Crystal & Case & Theory & Electron work function [eV] \\
\hline
FeB-type SiTi(001) slab & 5.0-Å-thick slab & rev-vdW-DF2 & 4.50 \\